When the F–Zr pair (neutral atoms, isolated) (lowest electronic state found) is calculated with scalar-relativistic r2SCAN, the highest occupied orbital energy (1.6 Å apart) is -2.85 eV.
We ran GGA-PBEsol on Gd/Nb-codoped Hf0.5Zr0.5O2 in the antipolar Pbca phase, 12.5 cation% Gd and 12.5 cation% Nb (stress-free, one quasi-random Hf12Zr12Gd4Nb4O64 cell) (remark: not checked against measurements) and found that its shortest edge of the pseudocubic cell is 5.033 Å, its middle edge of the pseudocubic cell is 5.090 Å and its longest edge of the pseudocubic cell is 5.250 Å.
We ran HSE06 band edges on the r2SCAN+rVV10 line-up on a shorted capacitor of polar (Pca21) Hf0.5Zr0.5O2 (001) between Mo(110) electrodes (8 cation planes thick, ordered alloy, bcc Mo strained to fit the film, abrupt single-domain model, polarization counted from cubic fluorite, with 1/2 O added and 1/2 H added for each outermost cation at its top interface, polarized away from the top interface) (remark: this method missed its lab check) and found that its electron barrier (interface that the polarization points away from) is 2.24 eV, its electron barrier (interface that the polarization points toward) is 1.84 eV, its hole barrier (interface that the polarization points away from) is 3.51 eV and its hole barrier (interface that the polarization points toward) is 3.92 eV.
We ran RPBE on rescaled rev-vdW-DF2 geometries on a substitutional F atom in the top layer of Ir(100) (F relaxes off the site) (remark: the same calculation in rev-vdW-DF2 missed its lab check on pure metals; the real surface reconstructs, unlike this one) and found that its substitution energy (F taken from gaseous HF minus ½ H2, Ir returned to solid Ir) is 0.72 eV and its segregation energy (from the like site 3.8 Å deep, negative if this site is favored) is -3.94 eV.
We ran B2GP-PLYP-D3(BJ)//ωB97X-D3(BJ) on gaseous HfCpBr (name: bromo(cyclopentadienyl)hafnium) (remark: not checked against measurements) and found that its anion vertical detachment energy is 0.78 eV.
We ran LAK on r2SCAN geometries on an In atom (neighbours O at 2.11, 2.15, 2.18, 2.21, 2.21 and 2.24 Å; nearest metal Ga at 2.94 Å; 4.65 Å from the defect) at an O vacancy (charge +1; the missing O was bonded to 2 Ga and 3 Zn; nearest metals Ga at 1.6 Å, Zn at 2.3 Å, Zn at 2.4 Å, Ga at 2.4 Å and Zn at 2.4 Å) in amorphous InGaZnO4 of low density (5.53 g/cm³) (remark: not checked against measurements; a learned potential made the glass; the isotropic part lacks core polarization; this form is never the stable one in HSE06) and found that its isotropic ¹¹⁵In hyperfine coupling is 75.3 MHz, its principal ¹¹⁵In hyperfine value (smallest in size) is 73.1 MHz, its principal ¹¹⁵In hyperfine value (middle in size) is 73.5 MHz and its principal ¹¹⁵In hyperfine value (largest in size) is 79.1 MHz.
We ran rev-vdW-DF2//r2SCAN+rVV10 on initially clean bixbyite In2O3(111) with 6.8 O atoms per nm² each replaced by 2 Cl (1.78 nm² cell) (remark: a rebuilt layer, which a real surface needn't reach) and found that its shift of the vacuum level from the unmodified surface (against the potential deep in the slab) is 1.16 eV.
We ran r2SCAN+rVV10 on calcium- and titanium-codoped wurtzite AlN, with 8.33% and 8.33% of cation sites occupied, respectively ((0001) film at -1% biaxial strain, one quasi-random Al40Ca4Ti4N48 cell) (remark: not checked against measurements) and found that its static permittivity perpendicular to c (at fixed strain) is 8.85 and its static permittivity along c (at fixed strain) is 11.09.
We ran GGA-PBEsol on the band of the Si-H stretch of SiH3 bonded to Si (mixed with the symmetric Si-H stretch of SiH2 bonded to Ge and Si; 3 modes per cell) at the reacting site after the step Si2H6(g) → Si2H5* + H* (at neighbouring atoms of two dimers in one row (bare Si and bare Ge)) on clean Si(001)-(2×1) surface (2.4 nm² cell) (remark: the product may have lower forms) and found that its harmonic wavenumber (intensity-weighted mean) is 2084 cm-1.
When the product complex of the gas-phase ligand exchange NbCl5 + Zn(C2H5)2 → Nb(C2H5)Cl4 + Zn(C2H5)Cl (singlet) is calculated with ωB97M-V//ωB97X-D3(BJ) (remark: not checked against measurements), the enthalpy at 298 K relative to the separated reactants is -120.6 kJ/mol.
We ran B3LYP-D4/C-PCM with no outer waters on [TiOF3(OH)]²⁻ in aqueous solution (distorted square pyramidal, singlet) and found that its shortest bond length from Ti to F is 1.919 Å, its longest bond length from Ti to F is 1.927 Å, its bond length from Ti to oxo is 1.684 Å and its bond length from Ti to hydroxide is 1.961 Å.
We ran transition-state theory on r2SCAN+rVV10 on the reaction O-SiCl3* + H2O + H2O → O-SiCl2(OH)* + HCl + H2O (co-reactant's ligand exchange; following O-H* + SiCl4 → O-SiCl3* + HCl; the grafted Si is bonded to one O of the surface) on hydroxylated (101) surface of α-cristobalite SiO2, 4.9 OH nm⁻², all single silanols (1.63 nm² cell) (remark: this method missed its lab check on barriers; a higher saddle may lie on the way; the products lie above the transition state) and found that its log10 of the rate constant of crossing the barrier in s⁻¹ (from the adsorbed state, 100 °C) is 4.5, its log10 of the rate constant of crossing the barrier in s⁻¹ (from the adsorbed state, 200 °C) is 6.0, its log10 of the rate constant of crossing the barrier in s⁻¹ (from the adsorbed state, 300 °C) is 6.9 and its log10 of the rate constant of crossing the barrier in s⁻¹ (from the adsorbed state, 400 °C) is 7.6.